Calculated properties

formula; system; method; remark; activation barrier from the separately adsorbed reactants [eV]
CH₂CH* + O* → CH₂C* + OH* step on the (211) surface of Rh; -; r²SCAN+rVV10//rev-vdW-DF2; "the same calculation in rev-vdW-DF2 missed its lab check; the slab's lower magnetic state isn't used"; 0.87
the reaction MoO2Br2* + SiI3* → MoO2Br* + SiBrI3* on Si-terminated Mo3Si(110); -; r²SCAN+rVV10//rev-vdW-DF2; "the same calculation in rev-vdW-DF2 missed its lab check; a much lower path may exist; only an estimate, as no saddle converged"; 1.26
the reaction Ni(tmeda)Cl2* + AlCl3* → Ni(tmeda)Cl* + AlCl4* on Al/Ni-terminated NiAl(110); tmeda: tetramethylethylenediamine; rev-vdW-DF2; "this method missed its lab check; the path may rise further; a lower minimum lies just before the saddle; only an estimate, as no saddle converged; further bonds break past the saddle"; 0.37
the reaction Zn(C2H5)* + H* → Zn* + C2H6* on Ir(111); -; r²SCAN+rVV10//rev-vdW-DF2; the same calculation in rev-vdW-DF2 missed its lab check; 1.03
the reaction TiCpCl3* + Al(CH3)2* → TiCpCl2* + Al(CH3)2Cl* on Al-terminated γ-TiAl(110); -; rev-vdW-DF2; "this method missed its lab check; only an estimate, as no saddle converged; the top lies below the separated reactants or products"; -0.03
CH₃C(CH)C(CH)CH₃* + O* → CH₃C(C)C(CH)CH₃* + OH* step on the (10-11) surface of Ru; -; r²SCAN+rVV10//rev-vdW-DF2; the same calculation in rev-vdW-DF2 missed its lab check; 1.38
reaction of adsorbed cyclo[CCHCHCHCH] with adsorbed O to adsorbed cyclo[CCCHCHCH] and OH on Mo(110); -; RPBE//rev-vdW-DF2; -; 1.22
reaction PtF6* + Si* → PtF5* + SiF* on Si-terminated PtSi(011) (axes b < a < c); -; rev-vdW-DF2; "this method missed its lab check; the surface itself rearranges; DFT didn't follow the whole path"; 0.74
the reaction CH3NC(CH3)NCH2* + O* → CH3NC(CH3)NCH* + OH* on Co(0001); -; r²SCAN+rVV10//rev-vdW-DF2; the same calculation in rev-vdW-DF2 missed its lab check; 0.71
C₂H₅* + O* → CH₃CH* + OH* step on the (111) surface of Pt; -; r²SCAN+rVV10//rev-vdW-DF2; the same calculation in rev-vdW-DF2 missed its lab check; 1.43
CH₃N(C)CH₂* + O* → CH₃N(C)CH* + OH* step on the (111) surface of Ni; -; RPBE//rev-vdW-DF2; -; 1.31
the reaction Ni(CH2CHCH2)(Cp)* + H* → Ni(CH2CHCH2)* + CpH* on Ni/Si-terminated NiSi(010) (axes b < a < c); -; RPBE//rev-vdW-DF2; "the path may rise further; only an estimate, as no saddle converged"; 0.71
formation of Ta(CH₃)(NH₂)Cl₂* and CH₄* from Ta(CH₃)₂(NH₂)Cl₂* and H* on the nitrogen-terminated (10-11) facet of ε-TaN; -; RPBE//rev-vdW-DF2; -; 1.42
adsorbed NH₃ + adsorbed F → adsorbed NH₂ + adsorbed HF on Si-terminated CoSi₂(111); -; r²SCAN+rVV10//rev-vdW-DF2; "the same calculation in rev-vdW-DF2 missed its lab check; a lower minimum lies just before the saddle"; 1.36
surface step Ti(CH₃)Cl₃* + SiI₃* → Ti(CH₃)Cl₂* + SiClI₃* on the silicon-terminated (111) face of C54 TiSi₂; -; optB88-vdW//rev-vdW-DF2; "the same calculation in rev-vdW-DF2 missed its lab check; close to its periodic image, so may depend on the cell's size; further bonds break past the saddle; the top lies below the separated reactants or products"; 1.19
reaction of adsorbed MoOCl₄ with adsorbed H to give adsorbed MoOCl₃ and HCl on the Si-terminated hexagonal MoSi₂(10-11) surface; -; r²SCAN+rVV10//rev-vdW-DF2; "the same calculation in rev-vdW-DF2 missed its lab check; only an estimate, as no saddle converged"; 2.13